Simulation summary

reaction NiCp(NO)* → Ni(Cp)* + NO* on Al-terminated Ni2Al3(10-11)
functional: RPBE//rev-vdW-DF2
remark: it probably has a faster way to split; only an estimate, as no saddle converged; further bonds break past the saddle
E_TS − E_IS, with the adsorbed reactant as initial state: 0.37 eV
energy of the activated complex relative to the reactant in the gas phase: -1.53 eV

fluorinated α-Al2O3(0001), with 15.3 bridging F per nm², then modified (O replaced by 2 F: 0.7 per nm²), recoil ejection of F from the surface, kick along the outward normal to the F atom, which has 1 F-Al bond to the surface and is outermost, 1.37 nm² cell at 0 K, one trajectory after a recoil of 8.38 eV
functional: r²SCAN molecular dynamics
maximum restoring force on the F atom: 4.90 eV/Å
displacement of F along the outward surface normal at the maximum restoring force: 0.45 angstrom
exit angle relative to the surface normal as the fluorine breaks free: 2 deg
in-plane kinetic energy of F on leaving the surface: 0.00 eV
lattice kinetic energy as the departing F atom clears the slab: 0.37 eV
Δr_max of the slab atoms as the ejected F comes clear: 0.54 angstrom

AlCl3 on Al-precovered (17.1 nm⁻²), Al-terminated Al3Ti(110), surface cell area 1.4 nm²
functional: rev-vdW-DF2
remark: this method missed its lab check on clean surfaces; the surface itself rearranges
adsorption energy (negative values indicate binding): -1.25 eV
coverage-induced change in adsorption energy from the clean surface (positive if weaker): 0.82 eV

TiB2 in P6/mmm, vacancy-mediated Li diffusion, occupying the Ti lattice site, associated with a missing Ti atom
functional: optB86b-vdW on r²SCAN geometries
remark: not checked against measurements; may not be converged with the cell's size
binding energy of the solute–vacancy pair (positive values mean binding): -0.39 eV

monoclinic ZrO2 in P2_1/c, Au at the Zr position, charge -2, spin 1/2, about C1 symmetry, nucleus: Zr with 7 O at 2.07 to 2.30 Å, 3.05 Å from the atom with the most spin
functional: DD-PBE0 on HSE06 geometries
remark: hardly checked against measurements for such a metal; the isotropic part lacks core polarization
⁹¹Zr anisotropic hyperfine coupling constant b (A∥ = a + 2b): -0.23 MHz

Mo at the Rh/TaN coincidence phase boundary, (111) plane of Rh against the N-terminated (0001) plane of WC-type TaN, one solute per 1.00 nm² of interface, lattice-matched at 16:13 surface cells with a 13.9° twist, mismatch strain of 1.5% and 1.5% taken up by TaN
functional: r²SCAN
remark: not checked against measurements; an idealized interface, with no sites tried inside the TaN; the host has moments that may be an artifact; the fracture surfaces are metastable
ΔE_seg (free surface) for a solute moving from a bulk Rh substitutional site onto the TaN fracture surface, negative if bound: 0.18 eV

MgZn7Se8 in F-43m, Ni at the Mg position, ordered phase of the alloy
functional: HSE06
remark: less sure for a partly filled d or f shell; the host's gap may be too narrow; this method missed its lab check
charge-state transition level (0/−) referenced to the VBM: 1.95 eV
charge-state transition level (0/−) under the CBM: 0.55 eV

SiO2/Al0.25Ga0.75N (polar faces), O atom (bonded to 1 Si at 1.58 Å and 1 Ga at 1.80 Å with an angle of 124°; 3.1 Å from the defect's centre; 1.4 Å into the amorphous SiO2 from the interface at the N face (000-1) of Al0.25Ga0.75N) at an N dangling bond (backed by two Ga and one Al) with O in place of the N (charge 0; 1.1 Å into the Al0.25Ga0.75N from the interface at the N face (000-1) of Al0.25Ga0.75N) in a stack
functional: HSE06 ΔSCF
remark: atoms' shifts narrowly missed their lab check; one small model of the interface
XPS binding-energy shift of O 1s from the same atom's defect-free value: -0.10 eV

slab model of the tetragonal HfO2 (112) surface (P42/nmc, free-standing, 8 cation layers), planes indexed using lattice constants 3.6, 3.6, 5.2 Å, after adsorption of 3 HCl on each face of the 36 Å² cell
functional: r²SCAN+rVV10
remark: not checked against measurements; it may have no barrier to the lower form; sensitive to the arrangement of H; only metastable
mean bond length of Cl bound to 1 cation (at the face with the lower vacuum level): 2.50 Å
mean Bader charge of Cl bound to 1 cation (at the face with the lower vacuum level): -0.66 e
average bond length of 2-fold coordinated Cl at the surface with the lower vacuum level: 2.63 angstrom
Bader charge averaged over Cl sites bound to 2 cations on the face of lower vacuum level: -0.69 e
average bond length of 3-fold coordinated O at the surface with the lower vacuum level: 2.08 angstrom
Bader charge averaged over O sites bound to 3 cations on the face of lower vacuum level: -1.29 e

oxygen interstitial near the heterointerface of an amorphous La2O3 film on amorphous SiO2, 3.3 Å from interface 1 in a-La2O3, coordinated by 3 La and 1 O in the 0 charge state and by 4 La in the -2 charge state
functional: HSE06
remark: one site in one model; the defect moves or rebonds away from this site; not converged with the cell's size; this method missed its lab check; includes rebonding
ΔQ between the relaxed geometries of charge states 0 and -2: 24.0 amu^½ Å

cleavage of adsorbed N2O to adsorbed NO plus adsorbed N on Mo(110) precovered to 1.1 PhMe per nm², surface cell area 1.75 nm²
functional: optB88-vdW//rev-vdW-DF2
remark: not checked against measurements; an adsorbed state may be short-lived; it may split as it lands
reaction energy with each species adsorbed separately: -2.71 eV

first transition state in the aqueous cleavage of the Si-O bond of Si(CH3)2F-OSiH3 (a cluster model of a low-k organosilicate) by water (helped by H3PO4), 3 further explicit waters, etchant at 1 mol/L, associative path; at this point: Si-O forms
functional: B3LYP-D4/C-PCM
distance between the central Si and the leaving O: 1.690 angstrom
imaginary frequency magnitude: 50 1/cm
r(Si–O, forming): 2.294 angstrom
angle between the forming bond and the leaving-group bond: 84 deg